Simulation summary

| formula | case | functional | remark | energy above the polar Pca2_1 film [meV per formula unit] |
|---|---|---|---|---|
| Ce-doped monoclinic Hf₀.₅Zr₀.₅O₂ (P21/c) with 12.5% of cation sites substituted | clamped to the polar phase's (001) plane at -2% biaxial strain, in its own lowest orientation, one quasi-random Hf14Zr14Ce4O64 cell | LDA | not checked against measurements; the monoclinic phase is strongly distorted | -3.5 |
| HfO₂ in the tetragonal P42/nmc phase with 12.5% titanium substitution on the cation sublattice | clamped to the polar phase's (001) plane at -2% biaxial strain, in its own lowest orientation, one quasi-random Hf28Ti4O64 cell | PBEsol | the same calculation in r2SCAN+rVV10 missed its lab check; the tetragonal cell is distorted, and is tetragonal only on average | 19.7 |
| scandium-doped HfO₂ in the polar Pca2_1 phase, Sc on 6.25% of cation sites with compensating V_O on 1.56% of O sites | clamped to the polar phase's (111) plane at +1% biaxial strain, in its own lowest orientation, one quasi-random Hf30Sc2O63 cell | LDA | not checked against measurements | 0.0 |
| antipolar o-ZrO₂ (Pbca) with uncompensated V_O on 3.12% of O sites | clamped to the polar phase's (001) plane at -2% biaxial strain, in its own lowest orientation, Zr32O62 cell | r2SCAN+rVV10 | not checked against measurements | -41.5 |
| o-Hf₀.₅Zr₀.₅O₂ (Pca2₁, polar) | clamped to the polar phase's (011) plane at 0% biaxial strain, in its own lowest orientation, one quasi-random Hf16Zr16O64 cell | r2SCAN+rVV10 | not checked against measurements | 0.0 |
| Zn-doped antipolar orthorhombic Pbca Hf₀.₅Zr₀.₅O₂ with 3.12% Zn on the cation sites and 1.56% charge-compensating O vacancies on the O sites | clamped to the polar phase's (001) plane at -2% biaxial strain, in its own lowest orientation, one quasi-random Zr16Hf15ZnO63 cell | HSE06 on r2SCAN+rVV10 geometries | not checked against measurements | -41.0 |
| Ba-doped antipolar orthorhombic Pbca Hf₀.₅Zr₀.₅O₂ with 3.12% Ba on the cation sites and 1.56% charge-compensating O vacancies on the O sites | clamped to the polar phase's (001) plane at +1% biaxial strain, in its own lowest orientation, one quasi-random Zr16Hf15BaO63 cell | HSE06 on r2SCAN+rVV10 geometries | not checked against measurements | -14.2 |
| antipolar o-Hf₀.₅Zr₀.₅O₂ (Pbca) with uncompensated V_O on 1.56% of O sites | clamped to the polar phase's (111) plane at 0% biaxial strain, in its own lowest orientation, one quasi-random Hf16Zr16O63 cell | r²SCAN | not checked against measurements | -13.8 |
| Gd-doped antipolar orthorhombic Pbca HfO₂ with 6.25% Gd on the cation sites and 1.56% charge-compensating O vacancies on the O sites | clamped to the polar phase's (001) plane at -1% biaxial strain, in its own lowest orientation, one quasi-random Hf30Gd2O63 cell | r2SCAN+rVV10 | not checked against measurements | -19.4 |
| In-doped, O-deficient tetragonal ZrO₂ (P42/nmc) with In on 6.25% of cation sites and compensating vacancies on 1.56% of O sites | clamped to the polar phase's (111) plane at -2% biaxial strain, in its own lowest orientation, one quasi-random Zr30In2O63 cell | HSE06 on r2SCAN+rVV10 geometries | the same calculation in r2SCAN+rVV10 missed its lab check | -3.9 |
| gadolinium-doped HfO₂ in the polar Pca2_1 phase, Gd on 12.5% of cation sites with compensating V_O on 3.12% of O sites | clamped to the polar phase's (111) plane at 0% biaxial strain, in its own lowest orientation, one quasi-random Hf28Gd4O62 cell | HSE06 on r2SCAN+rVV10 geometries | not checked against measurements | 0.0 |
| Be-substituted m-phase ZrO₂ (P21/c) with a Be cation fraction of 3.12% and a compensating O-vacancy fraction of 1.56% | clamped to the polar phase's (111) plane at +2% biaxial strain, in its own lowest orientation, one quasi-random Zr31BeO63 cell | r²SCAN | not checked against measurements | -19.0 |
| anion-doped polar o-ZrO₂ with 3.12% of the anion sites occupied by N and 1.56% of the O sites vacant as charge compensation | clamped to the polar phase's (111) plane at -2% biaxial strain, in its own lowest orientation, Zr32O61N2 cell | HSE06 on r2SCAN+rVV10 geometries | not checked against measurements | 0.0 |
| Sc-doped antipolar orthorhombic Pbca HfO₂ with 12.5% Sc on the cation sites and 3.12% charge-compensating O vacancies on the O sites | clamped to the polar phase's (001) plane at 0% biaxial strain, in its own lowest orientation, one quasi-random Hf28Sc4O62 cell | LDA | not checked against measurements | -3.9 |
| Be-doped antipolar orthorhombic Pbca Hf₀.₅Zr₀.₅O₂ with 3.12% Be on the cation sites and 1.56% charge-compensating O vacancies on the O sites | clamped to the polar phase's (111) plane at +2% biaxial strain, in its own lowest orientation, one quasi-random Zr16Hf15BeO63 cell | r²SCAN | not checked against measurements | 15.3 |
| gallium-doped Hf₀.₅Zr₀.₅O₂ in the polar Pca2_1 phase, Ga on 12.5% of cation sites with compensating V_O on 3.12% of O sites | clamped to the polar phase's (001) plane at +2% biaxial strain, in its own lowest orientation, one quasi-random Hf14Zr14Ga4O62 cell | LDA | not checked against measurements; the polar phase is strongly distorted | -13.7 |